Computed values

* KMn4AsTe3 in Cmcm: r²SCAN+rVV10 calculated least direct gap 1.13 eV
* NiMn₄F₁₀ in P4₂/mnm: r²SCAN+U largest altermagnetic splitting 0.21 eV, mean altermagnetic splitting 0.054 eV, lead of the best altermagnetic order over the best other 3.5 meV per magnetic atom
* Bi₂MgPtO₆ in P2₁/c: r2SCAN meta-GGA formation energy -1.44 eV per atom
* Cs₂P₄S₁₁ in P1: r²SCAN+rVV10 formation energy -0.57 eV per atom
* beryllium bromide (BeBr₂) in Pmc2₁: HSE06+D3 magnetic moment 0.00 μB per atom
* Ca₂Ir₂Si in C2/c: r2SCAN meta-GGA density 8.11 g/cm³, cohesive energy 5.42 eV/atom, states at Fermi level 0.226 per eV per atom
* lanthanum tritelluride (LaTe₃) in Cmcm: rev-vdW-DF2 volume 32.1 Å³ per atom
* Ca₃Mn₂As₂F₄ in I4/mmm: r2SCAN meta-GGA volume 16.3 Å³ per atom
* betaII-lithium manganese silicate: GGA-PBE magnetic moment 0.00 μB per atom
* KRh₂P₂ in I4/mmm: r²SCAN+rVV10 density 5.21 g/cm³, cohesive energy 4.76 eV/atom, states at Fermi level 0.263 per eV per atom
* Rb₂LiNbS₄ in Fddd: HSE06 hybrid DFT calculated band gap 3.28 eV
* LiBaBi in P63/mmc: r2SCAN meta-GGA formation energy -1.03 eV per atom
* D022 MoNi₃ in I4/mmm: GGA-PBE shear modulus 95 GPa, Young's modulus 251 GPa
* Ni₃SeO₈ in R-3m: r²SCAN+rVV10 (remark: the magnetic order is undecided) magnetic moment 0.02 μB per atom
* TmRh6As4 in P-6m2: r2SCAN meta-GGA volume 15.4 Å³ per atom
* K₂Ag₄Cr₃O₁₂ in P1: r²SCAN+U magnetic moment 0.00 μB per atom
* Li2MnCl4 in Imma: r²SCAN+U magnetic moment 0.71 μB per atom
* CsWF6 in R-3: HSE06+D3 largest atomic moment 0.44 μB, magnetisation 0.00 T, lead of parallel spins over the best other order 0.0 meV per magnetic atom
* cadmium orthotellurate (Cd₃TeO₆) in P2₁/c: r2SCAN meta-GGA formation energy -1.31 eV per atom
* PbEu₂SnTe₄ in P4/mmm: r²SCAN+rVV10 density 6.95 g/cm³, energy above competing phases 12 meV/atom, cohesive energy 3.84 eV/atom
* Fe2O(PO4) in C2/c: PBE0 magnetic moment 0.00 μB per atom
* B-type praseodymium(III) oxide, temperature: 1600: PET-OMat corrected by r²SCAN, by classical dynamics at 300 K linear thermal expansion at 300 K in dynamics under a potential corrected by DFT 10.7 10⁻⁶/K
* Li₅AgO₃ in R-3m: GGA-PBE largest atomic moment 0.42 μB, magnetisation 0.03 T, size of the spin polarisation at Fermi level 74 %, lead of parallel spins over the best other order 0.0 meV per magnetic atom
* Ca2Lu2S5 in Cm: r²SCAN+rVV10 density 4.80 g/cm³, cohesive energy 5.61 eV/atom